Computed values

At the transition-state theory with Eckart tunneling on r2SCAN-D4//ωB97X-D3(BJ) level, the protonolysis reaction MoBr₄ + (CH₃)₂NNH₂ → Mo(CH₃N(CH₃)NH)Br₃ + HBr in the gas phase (remark: the same calculation in ωB97M-V missed its lab check on rates; overstated, as the saddle lies below the reactants) shows a log10 of the high-pressure-limit rate constant (cm³ molecule⁻¹ s⁻¹) at 100 °C of -14.4, a log10 of the high-pressure-limit rate constant (cm³ molecule⁻¹ s⁻¹) at 200 °C of -14.5, a log10 of the high-pressure-limit rate constant (cm³ molecule⁻¹ s⁻¹) at 300 °C of -14.5 and a log10 of the high-pressure-limit rate constant (cm³ molecule⁻¹ s⁻¹) at 400 °C of -14.5.
According to transition-state theory with Eckart tunneling on PW6B95-D3(BJ)//ωB97X-D3(BJ), the gas-phase protolysis Pt(CH3)(cod)F + HF → Pt(cod)F2 + CH4 (cod: 1,5-cyclooctadiene) (remark: the same calculation in ωB97M-V missed its lab check on rates) has a log10 of the high-pressure-limit rate constant (cm³ molecule⁻¹ s⁻¹) at 100 °C of -30.8, a log10 of the high-pressure-limit rate constant (cm³ molecule⁻¹ s⁻¹) at 200 °C of -27.2, a log10 of the high-pressure-limit rate constant (cm³ molecule⁻¹ s⁻¹) at 300 °C of -24.8 and a log10 of the high-pressure-limit rate constant (cm³ molecule⁻¹ s⁻¹) at 400 °C of -23.1.
At the transition-state theory with Eckart tunneling on PBE0-D3(BJ)//ωB97X-D3(BJ) level, the gas-phase abstraction ScCp2Cl + SiH3 → ScCp2 + SiH3Cl (remark: not checked against measurements; overstated, as the saddle lies below the reactants) shows a log10 of the high-pressure-limit rate constant (cm³ molecule⁻¹ s⁻¹) at 100 °C of -13.7, a log10 of the high-pressure-limit rate constant (cm³ molecule⁻¹ s⁻¹) at 200 °C of -12.9, a log10 of the high-pressure-limit rate constant (cm³ molecule⁻¹ s⁻¹) at 300 °C of -12.5 and a log10 of the high-pressure-limit rate constant (cm³ molecule⁻¹ s⁻¹) at 400 °C of -12.6.
According to transition-state theory with Eckart tunneling on PW6B95-D3(BJ)//ωB97X-D3(BJ), the gas-phase ligand exchange Hf(N(CH3)2)4 + SiH2Cl2 → Hf(N(CH3)2)3Cl + SiH2ClN(CH3)2 (remark: not checked against measurements; a far lower saddle may exist; overstated, as the saddle lies below the reactants) has a log10 of the high-pressure-limit rate constant (cm³ molecule⁻¹ s⁻¹) at 100 °C of -10.5, a log10 of the high-pressure-limit rate constant (cm³ molecule⁻¹ s⁻¹) at 200 °C of -11.7, a log10 of the high-pressure-limit rate constant (cm³ molecule⁻¹ s⁻¹) at 300 °C of -12.5 and a log10 of the high-pressure-limit rate constant (cm³ molecule⁻¹ s⁻¹) at 400 °C of -13.0.
According to transition-state theory with Eckart tunneling on ωB97M-V//ωB97X-D3(BJ), the gas-phase silylation Ir(hfac)(CO)2 + SiH4 → Ir(SiH3)(CO)2 + Hhfac (Hhfac: hexafluoroacetylacetone (enol), hfac: hexafluoroacetylacetonate) (remark: not checked against measurements) has a log10 of the high-pressure-limit rate constant (cm³ molecule⁻¹ s⁻¹) at 100 °C of -25.4, a log10 of the high-pressure-limit rate constant (cm³ molecule⁻¹ s⁻¹) at 200 °C of -21.9, a log10 of the high-pressure-limit rate constant (cm³ molecule⁻¹ s⁻¹) at 300 °C of -20.2 and a log10 of the high-pressure-limit rate constant (cm³ molecule⁻¹ s⁻¹) at 400 °C of -19.0.
At the transition-state theory with Eckart tunneling on PBE0-D3(BJ)//ωB97X-D3(BJ) level, MoCl₅ + CH₃CH₂OH → Mo(CH₃CH₂O)Cl₄ + HCl (gas-phase protonolysis) (remark: the same calculation in ωB97M-V missed its lab check on rates) shows a log10 of the high-pressure-limit rate constant (cm³ molecule⁻¹ s⁻¹) at 100 °C of -14.6, a log10 of the high-pressure-limit rate constant (cm³ molecule⁻¹ s⁻¹) at 200 °C of -14.8, a log10 of the high-pressure-limit rate constant (cm³ molecule⁻¹ s⁻¹) at 300 °C of -14.8 and a log10 of the high-pressure-limit rate constant (cm³ molecule⁻¹ s⁻¹) at 400 °C of -14.8.
According to transition-state theory with Eckart tunneling on r2SCAN-D4//ωB97X-D3(BJ), the gas-phase protonolysis Al(N(CH₃)₂)3 + CH₃SH → Al(N(CH₃)₂)2(CH₃S) + HN(CH₃)₂ (remark: the same calculation in ωB97M-V missed its lab check on rates; overstated, as the saddle lies below the reactants) has a log10 of the high-pressure-limit rate constant (cm³ molecule⁻¹ s⁻¹) at 100 °C of -10.3, a log10 of the high-pressure-limit rate constant (cm³ molecule⁻¹ s⁻¹) at 200 °C of -11.1, a log10 of the high-pressure-limit rate constant (cm³ molecule⁻¹ s⁻¹) at 300 °C of -11.6 and a log10 of the high-pressure-limit rate constant (cm³ molecule⁻¹ s⁻¹) at 400 °C of -12.0.
At the transition-state theory with Eckart tunneling on ωB97M-V//ωB97X-D3(BJ) level, the Rh(CO)₄ + NH₃ abstraction channel of the gas-phase RhH(CO)₄ + NH₂ reaction (remark: not checked against measurements; overstated, as the saddle lies below the reactants) shows a log10 of the high-pressure-limit rate constant (cm³ molecule⁻¹ s⁻¹) at 100 °C of -12.5, a log10 of the high-pressure-limit rate constant (cm³ molecule⁻¹ s⁻¹) at 200 °C of -12.5, a log10 of the high-pressure-limit rate constant (cm³ molecule⁻¹ s⁻¹) at 300 °C of -12.4 and a log10 of the high-pressure-limit rate constant (cm³ molecule⁻¹ s⁻¹) at 400 °C of -12.4.
At the transition-state theory with Eckart tunneling on PW6B95-D3(BJ)//ωB97X-D3(BJ) level, the gas-phase ligand exchange Pt(CH₃)₂(cod) + AlI₃ ⟶ Pt(CH₃)I(cod) + Al(CH₃)I₂ (cod: 1,5-cyclooctadiene) (remark: not checked against measurements; part of the path wasn't followed, so the barrier may be higher; overstated, as the saddle lies below the reactants) shows a log10 of the high-pressure-limit rate constant (cm³ molecule⁻¹ s⁻¹) at 100 °C of -9.8, a log10 of the high-pressure-limit rate constant (cm³ molecule⁻¹ s⁻¹) at 200 °C of -9.8, a log10 of the high-pressure-limit rate constant (cm³ molecule⁻¹ s⁻¹) at 300 °C of -10.1 and a log10 of the high-pressure-limit rate constant (cm³ molecule⁻¹ s⁻¹) at 400 °C of -10.9.
At the transition-state theory with Eckart tunneling on r2SCAN-D4//ωB97X-D3(BJ) level, gas-phase ligand exchange between ReF₆ and BCl₃ to form ReClF₅ and BCl₂F (remark: not checked against measurements; strong spin-orbit coupling is left out) shows a log10 of the high-pressure-limit rate constant (cm³ molecule⁻¹ s⁻¹) at 100 °C of -26.4, a log10 of the high-pressure-limit rate constant (cm³ molecule⁻¹ s⁻¹) at 200 °C of -23.9, a log10 of the high-pressure-limit rate constant (cm³ molecule⁻¹ s⁻¹) at 300 °C of -22.2 and a log10 of the high-pressure-limit rate constant (cm³ molecule⁻¹ s⁻¹) at 400 °C of -21.1.
At the transition-state theory with Eckart tunneling on PW6B95-D3(BJ)//ωB97X-D3(BJ) level, SiF₄ + PH₃ → PH₂SiF₃ + HF (gas-phase protonolysis) (remark: the same calculation in ωB97M-V missed its lab check on rates) shows a log10 of the high-pressure-limit rate constant (cm³ molecule⁻¹ s⁻¹) at 100 °C of -44.9, a log10 of the high-pressure-limit rate constant (cm³ molecule⁻¹ s⁻¹) at 200 °C of -38.2, a log10 of the high-pressure-limit rate constant (cm³ molecule⁻¹ s⁻¹) at 300 °C of -33.7 and a log10 of the high-pressure-limit rate constant (cm³ molecule⁻¹ s⁻¹) at 400 °C of -30.5.
According to transition-state theory with Eckart tunneling on PW6B95-D3(BJ)//ωB97X-D3(BJ), the gas-phase oxidative addition of CH₄ to Rh(Me-amd)(CO) to give RhH(Me-amd)(CH₃)(CO) (Me-amd: N,N'-dimethylacetamidinate) (remark: the same calculation in ωB97M-V missed its lab check on rates; overstated, as the saddle lies below the reactants; may be far slower at low pressure) has a log10 of the high-pressure-limit rate constant (cm³ molecule⁻¹ s⁻¹) at 100 °C of -13.4, a log10 of the high-pressure-limit rate constant (cm³ molecule⁻¹ s⁻¹) at 200 °C of -13.4, a log10 of the high-pressure-limit rate constant (cm³ molecule⁻¹ s⁻¹) at 300 °C of -13.3 and a log10 of the high-pressure-limit rate constant (cm³ molecule⁻¹ s⁻¹) at 400 °C of -13.2.
At the transition-state theory with Eckart tunneling on ωB97M-V//ωB97X-D3(BJ) level, the vapor-phase oxidative addition (OA) step RhCl₃ + PH₃ → RhH(PH₂)Cl₃ (remark: this method missed its lab check on rates; a ground state's spin is unsure; spin-contaminated; a lower saddle may exist; overstated, as the saddle lies below the reactants; may be far slower at low pressure; the pair may be trapped as a complex) shows a log10 of the high-pressure-limit rate constant (cm³ molecule⁻¹ s⁻¹) at 100 °C of -12.1, a log10 of the high-pressure-limit rate constant (cm³ molecule⁻¹ s⁻¹) at 200 °C of -12.3, a log10 of the high-pressure-limit rate constant (cm³ molecule⁻¹ s⁻¹) at 300 °C of -12.4 and a log10 of the high-pressure-limit rate constant (cm³ molecule⁻¹ s⁻¹) at 400 °C of -12.5.
According to transition-state theory with Eckart tunneling on r2SCAN-D4//ωB97X-D3(BJ), the gas-phase ligand exchange Ir(EtCp)(cod) + AlH3 → IrH(cod) + AlH2(EtCp) (cod: 1,5-cyclooctadiene) (remark: not checked against measurements; in ωB97M-V at 300 °C it's limited by the products' separation, so only an upper bound; one step's saddle wasn't found in DFT) has a log10 of the high-pressure-limit rate constant (cm³ molecule⁻¹ s⁻¹) at 100 °C of -24.7, a log10 of the high-pressure-limit rate constant (cm³ molecule⁻¹ s⁻¹) at 200 °C of -20.7, a log10 of the high-pressure-limit rate constant (cm³ molecule⁻¹ s⁻¹) at 300 °C of -18.2 and a log10 of the high-pressure-limit rate constant (cm³ molecule⁻¹ s⁻¹) at 400 °C of -16.4.
At the transition-state theory with Eckart tunneling on r2SCAN-D4//ωB97X-D3(BJ) level, the Ta(CH₃)₃Cl + GeH₃Cl abstraction channel of the gas-phase Ta(CH₃)₃Cl₂ + GeH₃ reaction (remark: not checked against measurements; a structure keeps a stray imaginary mode; strong spin-orbit coupling is left out) shows a log10 of the high-pressure-limit rate constant (cm³ molecule⁻¹ s⁻¹) at 100 °C of -19.6, a log10 of the high-pressure-limit rate constant (cm³ molecule⁻¹ s⁻¹) at 200 °C of -18.4, a log10 of the high-pressure-limit rate constant (cm³ molecule⁻¹ s⁻¹) at 300 °C of -17.5 and a log10 of the high-pressure-limit rate constant (cm³ molecule⁻¹ s⁻¹) at 400 °C of -16.9.
According to transition-state theory with Eckart tunneling on CCSD(T)//ωB97X-D3(BJ), the gas-phase protolysis RhClF5 + HCl → RhCl2F4 + HF (remark: the same calculation in ωB97M-V missed its lab check on rates; in ωB97M-V at 300 °C it's limited by collisions, so only an upper bound; overstated, as the saddle lies below the reactants; another path may be far faster; its basis overbinds saddles with such heavy atoms, so the barrier is probably too low) has a log10 of the high-pressure-limit rate constant (cm³ molecule⁻¹ s⁻¹) at 100 °C of -9.6, a log10 of the high-pressure-limit rate constant (cm³ molecule⁻¹ s⁻¹) at 200 °C of -9.9, a log10 of the high-pressure-limit rate constant (cm³ molecule⁻¹ s⁻¹) at 300 °C of -10.2 and a log10 of the high-pressure-limit rate constant (cm³ molecule⁻¹ s⁻¹) at 400 °C of -10.4.
According to transition-state theory with Eckart tunneling on PW6B95-D3(BJ)//ωB97X-D3(BJ), the gas-phase reaction HfCp2Cl2 + cyclo[CH2SiH2CH2SiH2] → Hf(CH2SiH2CH2SiH2(cyclo[CHCHCHCHCH]))CpCl2 (second reactant: a molecular model of a carbosilane ring of two Si; surface modeled: a low-k organosilicate) (remark: not checked against measurements; another of the model's groups binds in the highest saddle, which may lie too low) has a log10 of the high-pressure-limit rate constant (cm³ molecule⁻¹ s⁻¹) at 100 °C of -43.1, a log10 of the high-pressure-limit rate constant (cm³ molecule⁻¹ s⁻¹) at 200 °C of -37.4, a log10 of the high-pressure-limit rate constant (cm³ molecule⁻¹ s⁻¹) at 300 °C of -33.6 and a log10 of the high-pressure-limit rate constant (cm³ molecule⁻¹ s⁻¹) at 400 °C of -30.9.
At the transition-state theory with Eckart tunneling on r2SCAN-D4//ωB97X-D3(BJ) level, the gas-phase insertion Pt(CH3)3Cp + SiHCl → Pt(SiHClCH3)(CH3)2Cp (remark: the same calculation in ωB97M-V missed its lab check on rates; may be far slower at low pressure; another path may be far faster) shows a log10 of the high-pressure-limit rate constant (cm³ molecule⁻¹ s⁻¹) at 100 °C of -15.2, a log10 of the high-pressure-limit rate constant (cm³ molecule⁻¹ s⁻¹) at 200 °C of -15.4, a log10 of the high-pressure-limit rate constant (cm³ molecule⁻¹ s⁻¹) at 300 °C of -15.4 and a log10 of the high-pressure-limit rate constant (cm³ molecule⁻¹ s⁻¹) at 400 °C of -15.4.
According to transition-state theory with Eckart tunneling on ωB97M-V//ωB97X-D3(BJ), the gas-phase abstraction Ru(chd)(CO)3 + Br → Ru(cyclo[CH2CHCHCHCHCH])(CO)3 + HBr (chd: 1,3-cyclohexadiene) (remark: not checked against measurements; overstated, as the saddle lies below the reactants) has a log10 of the high-pressure-limit rate constant (cm³ molecule⁻¹ s⁻¹) at 100 °C of -11.6, a log10 of the high-pressure-limit rate constant (cm³ molecule⁻¹ s⁻¹) at 200 °C of -11.7, a log10 of the high-pressure-limit rate constant (cm³ molecule⁻¹ s⁻¹) at 300 °C of -11.7 and a log10 of the high-pressure-limit rate constant (cm³ molecule⁻¹ s⁻¹) at 400 °C of -11.6.
According to transition-state theory with Eckart tunneling on ωB97M-V//ωB97X-D3(BJ), the gas-phase insertion pathway from SiH₃N(CH₃)₂ + SiHCl to CH₃N(CH₃)SiH₂SiH₂Cl (remark: this method missed its lab check on rates; overstated, as the saddle lies below the reactants; may be far slower at low pressure) has a log10 of the high-pressure-limit rate constant (cm³ molecule⁻¹ s⁻¹) at 100 °C of -12.2, a log10 of the high-pressure-limit rate constant (cm³ molecule⁻¹ s⁻¹) at 200 °C of -12.8, a log10 of the high-pressure-limit rate constant (cm³ molecule⁻¹ s⁻¹) at 300 °C of -13.2 and a log10 of the high-pressure-limit rate constant (cm³ molecule⁻¹ s⁻¹) at 400 °C of -13.4.
At the transition-state theory with Eckart tunneling on ωB97M-V//ωB97X-D3(BJ) level, the gas-phase ligand exchange SiH₂(CH₃)(N(CH₃)₂) + SiH₄ → SiH₃N(CH₃)₂ + SiH₃CH₃ (remark: not checked against measurements) shows a log10 of the high-pressure-limit rate constant (cm³ molecule⁻¹ s⁻¹) at 100 °C of -51.3, a log10 of the high-pressure-limit rate constant (cm³ molecule⁻¹ s⁻¹) at 200 °C of -43.5, a log10 of the high-pressure-limit rate constant (cm³ molecule⁻¹ s⁻¹) at 300 °C of -38.3 and a log10 of the high-pressure-limit rate constant (cm³ molecule⁻¹ s⁻¹) at 400 °C of -34.7.
At the transition-state theory with Eckart tunneling on CCSD(T)//ωB97X-D3(BJ) (ωB97X-V for some structures) level, gas-phase ligand exchange between WHCl₅ and BH₃ to form WH₂Cl₄ and BH₂Cl (remark: not checked against measurements; in ωB97M-V at 300 °C it's limited by collisions, so only an upper bound; overstated, as the saddle lies below the reactants; another path may be far faster; its basis overbinds saddles with such heavy atoms, so the barrier is probably too low) shows a log10 of the high-pressure-limit rate constant (cm³ molecule⁻¹ s⁻¹) at 100 °C of -9.2, a log10 of the high-pressure-limit rate constant (cm³ molecule⁻¹ s⁻¹) at 200 °C of -9.2, a log10 of the high-pressure-limit rate constant (cm³ molecule⁻¹ s⁻¹) at 300 °C of -9.2 and a log10 of the high-pressure-limit rate constant (cm³ molecule⁻¹ s⁻¹) at 400 °C of -9.4.
According to transition-state theory with Eckart tunneling on PW6B95-D3(BJ)//ωB97X-D3(BJ), SiBr₄ + HN(CH₃)₂ → SiBr₃N(CH₃)₂ + HBr (gas-phase protonolysis) (remark: the same calculation in ωB97M-V missed its lab check on rates) has a log10 of the high-pressure-limit rate constant (cm³ molecule⁻¹ s⁻¹) at 100 °C of -17.9, a log10 of the high-pressure-limit rate constant (cm³ molecule⁻¹ s⁻¹) at 200 °C of -17.3, a log10 of the high-pressure-limit rate constant (cm³ molecule⁻¹ s⁻¹) at 300 °C of -16.8 and a log10 of the high-pressure-limit rate constant (cm³ molecule⁻¹ s⁻¹) at 400 °C of -16.5.
At the transition-state theory with Eckart tunneling on PW6B95-D3(BJ)//ωB97X-D3(BJ) level, RuF₅ + HI → RuF₄I + HF (gas-phase protonolysis) (remark: the same calculation in ωB97M-V missed its lab check on rates; in ωB97M-V at 300 °C it's limited by collisions, so only an upper bound; overstated, as the saddle lies below the reactants) shows a log10 of the high-pressure-limit rate constant (cm³ molecule⁻¹ s⁻¹) at 100 °C of -9.6, a log10 of the high-pressure-limit rate constant (cm³ molecule⁻¹ s⁻¹) at 200 °C of -9.6, a log10 of the high-pressure-limit rate constant (cm³ molecule⁻¹ s⁻¹) at 300 °C of -9.6 and a log10 of the high-pressure-limit rate constant (cm³ molecule⁻¹ s⁻¹) at 400 °C of -9.7.